According to PBEsol, the (110) surface of MgRuIrSn (F-43m) (8.9 Å film) has a density of states within about 0.2 eV of the Fermi energy of 0.797 states/eV per atom.